DFT results

Rb2TlBi (P21/m) / r2SCAN+rVV10 / average Rb Bader charge 0.71 e / average Tl Bader charge -0.30 e / average Bi Bader charge -1.12 e
rhombohedral graphite (carbon) (No. 166) / r2SCAN+rVV10 / bulk modulus B0 164 GPa; vs measured: C (diamond, Fd-3m): bulk modulus 443 GPa (298 K)
HfTiIr (Imma) / DFT-r2SCAN / unscreened plasma frequency 3.60 eV / root-mean-square Fermi velocity 3.57 ×10⁵ m/s / ρ0λ product 14.1 ×10⁻¹⁶ Ω m² / smallest intraband plasma frequency 3.17 eV / ωp,max 4.04 eV / ρ0λ along the best axis 11.5 ×10⁻¹⁶ Ω m²
C22H15Cl2O6P (No. 1) / r2SCAN+rVV10 / calculated Eg^dir 3.75 eV
ZrCu4Al2 (P21/m) / DFT-r2SCAN / hyperbolic window width 0.00 eV / ⟨ε2^inter⟩ (800–2500 nm) 44
Ba3Pt2Sb4 (No. 12) / r2SCAN+rVV10 / D(EF) 0.27 per eV per atom
La2Ni4InSi3 (P-4m2) / DFT-r2SCAN / minimum Ni–Si interatomic distance 2.35 Å / minimum Ni–In interatomic distance 2.53 Å / minimum La–Ni interatomic distance 3.14 Å
Pd(PO4)(OH) (No. 2) / DFT-r2SCAN / average Bader volume of Pd 10.8 Å³ / average Bader volume of H 1.5 Å³ / average Bader volume of P 2.8 Å³ / average Bader volume of O 13.7 Å³
Ni5Pd3 (No. 123) / DFT-r2SCAN / D(EF) 1.10 per eV per atom
Nb4Al2CN (No. 164) / DFT-r2SCAN / ħω_p (intraband, unscreened) 3.66 eV / minimum unscreened plasma energy over polarizations 1.66 eV / absorptance averaged over the solar spectrum in the opaque limit 47 % / daylight transmission at 10 nm thickness 25 % / ⟨ε2^inter⟩ (800–2500 nm) 27
Y3Rh2Sn3 (P-62m) / DFT-r2SCAN / ħω_p (intraband, unscreened) 4.10 eV / minimum unscreened plasma energy over polarizations 3.35 eV / lowest-energy plasmon 14.39 eV / plasmonic quality factor −ε1/ε2 at 633 nm 0.15 / absorptance averaged over the solar spectrum in the opaque limit 40 % / daylight transmission at 10 nm thickness 30 %
CaMg5Au6 (No. 10) / DFT-r2SCAN / average Bader volume of Ca 12.2 Å³ / average Bader volume of Mg 6.0 Å³ / average Bader volume of Au 30.1 Å³